Simulation summary

At the r²SCAN-D4//ωB97X-D3(BJ) level, H atom loss from gaseous Ru(O)H to form RuO (remark: not checked against measurements) shows a bond cleavage energy at 0 K of 2.81 eV.
At the PBE0-D3(BJ)//ωB97X-D3(BJ) level, the gas-phase dissociation PH2(OSiMe3) → PH2 + OSiMe3 (remark: not checked against measurements) shows a bond cleavage energy at 0 K of 3.80 eV.